DFT results

According to DFT (r2SCAN), BaAlRuO6 (P312) has an electron effective mass in the ab plane of 8.4 m_e and an electron effective mass along the c axis of 3.7 m_e. At the DFT (r2SCAN) level, NbV4W (F-43m) (remark: metallic, and in good metals electrons carry most of the heat) shows a B/G of 2.63, a longitudinal elastic wave velocity (vl) of 6.09 km/s, a vt of 3.06 km/s, a Debye-averaged speed of sound of 3.43 km/s, a Debye characteristic temperature of 419 K and a glass limit of κ_lat of 1.1 W/m·K. Measurements on BaMg(CO3)2 (norsethite) find a density of 3.838 g/cm³ (298 K, X-ray cell volume). At the DFT (r2SCAN) level, BaMg(CO3)2 (R-3) shows an energy above the convex hull of 2 meV atom⁻¹, an atomisation energy per atom of 5.93 eV atom⁻¹ and a crystal density of 3.84 g/cm^3. According to DFT (r2SCAN), MgPd4GaAl2 (R-3m) has an atomic volume of 14.6 Å³/atom. At the DFT (r2SCAN) level, La2Ni4AgAs3 (P-4m2) shows a L* value of 73, a CIELAB red-green coordinate a* of 0.00, a CIELAB yellow-blue coordinate b* of 2 and a C* value in CIELAB color space of 2. According to r2SCAN+rVV10, Ba2AuSe (Cmcm) has a density of states at the Fermi level with spin-orbit coupling of 0.54 per eV per atom. According to r2SCAN+rVV10, CsGd2CuTeS3 (Cmcm) has an energy separation to the next valence band of the same spin of 0.00 eV. At the r2SCAN+U level, AgMn3(CO3)4 (R32) shows a mean Bader effective charge QB of Ag of 0.79 e, a mean Bader effective charge QB of Mn of 1.72 e, a mean Bader effective charge QB of C of 2.39 e and a mean Bader effective charge QB of O of -1.29 e. At the r2SCAN+rVV10 level, K2SnTe3 (Cmce) shows a distance between the nearest tin and tellurium atoms of 2.74 angstrom and a distance between the nearest potassium and tellurium atoms of 3.51 angstrom. According to DFT (r2SCAN), Zr4Re2N (Fd-3m) has a distance between the nearest zirconium and nitrogen atoms of 2.32 angstrom and a distance between the nearest zirconium and rhenium atoms of 2.69 angstrom. At the r2SCAN+rVV10 level, Tl2MgU2Se6 (C2/m) shows a net spin moment of 0.00 Bohr magnetons per atom. At the DFT (r2SCAN) level, PrPtSb (P63mc) shows an ε″ (interband, 0.5 eV) of 24, an ε″ (interband, 0.75 eV) of 6.6, an ε″ (interband, 1 eV) of 6.5, an ε″ (interband, 1.25 eV) of 43, an ε″ (interband, 1.5 eV) of 28 and an ε″ (interband, 2 eV) of 18. At the DFT (r2SCAN) level, Mg7Ga3 (C2/m) shows a second-order elastic constant C44 of 24.0 GPa, a second-order elastic constant C55 of 11.9 GPa, a second-order elastic constant C66 of 25.4 GPa, a second-order elastic constant C15 of -0.2 GPa, a second-order elastic constant C25 of 0.8 GPa and a second-order elastic constant C35 of -3.2 GPa. At the r2SCAN+U level, Rb2UPuO6 (Fm-3m) shows a calculated E_gap of 1.56 eV. According to DFT (r2SCAN), YbPtGa (Pnma) has a λ at the reflectance dip of 400 nm and a minimum reflectance of the dip of 40 %. According to r2SCAN+rVV10, C6H6O4 (P21/m) has a 2p-projected electron count per C site in the occupied bands of 2.6, an occupied C 2p band centre relative to the VBM of -4.06 eV, a 1s-projected electron count per H site in the occupied bands of 0.8, an occupied H 1s band centre relative to the VBM of -4.51 eV, a 2p-projected electron count per O site in the occupied bands of 4.3 and an occupied O 2p band centre relative to the VBM of -3.70 eV.